compound	symmetry	system	theory	result
alpha-Ti	P63/mmc	-	LDA	D(E) averaged from about 0.2 eV below to about 0.2 eV above E_F 1.045 states/eV per atom; average Fermi velocity 2.625 10⁵ m/s
Nb2TaTi	P4mm, #99	on the lattice of TiTaMo2	AM05	D(E) averaged from about 0.2 eV below to about 0.2 eV above E_F 1.503 states/eV per atom; average Fermi velocity 4.138 10⁵ m/s
hexagonal CW	-	+3% biaxial strain in the (0001) plane	r2SCAN	D(E) averaged from about 0.2 eV below to about 0.2 eV above E_F 0.152 states/eV per atom; average Fermi velocity 5.043 10⁵ m/s; orientationally averaged unscreened plasma frequency 3.132 eV; intraband plasma energy for polarisation parallel to the basal plane 3.383 eV; Drude plasma frequency for light polarized along c 2.557 eV; bulk resistivity × MFP, directional mean 27.03 10⁻¹⁶ Ω m²
HfSiW	P3m1, #156	-	PBEsol	D(E) averaged from about 0.2 eV below to about 0.2 eV above E_F 0.477 states/eV per atom; average Fermi velocity 3.563 10⁵ m/s; G_Hill 36.85 GPa; Hill-averaged Young's modulus 102.9 GPa; C11 213.0 GPa; C12 117.8 GPa